Simulation summary

Formula	Case	Functional	Remark	Result
SrTiO3(001) (tetragonal, SrO-terminated), bare before adsorption of 9.9 HCl per nm²	1.21 nm² surface cell	r²SCAN+rVV10	a rebuilt layer, which a real surface needn't reach; from a provisional projection	mean ICOHP of the intact back bonds to Sr, Ti before the modification (surface O bonded to 1 H of the added atoms) -2.69 eV; mean ICOHP of the intact back bonds to Sr, Ti after the modification (surface O bonded to 1 H of the added atoms) -2.00 eV
atomic H adsorbed on Ir(211) precovered with 2.2 (Cp) per nm²	1.82 nm² cell	r²SCAN+rVV10//rev-vdW-DF2	the same calculation in rev-vdW-DF2 missed its lab check on clean surfaces	formation energy (against H2(g)) -0.69 eV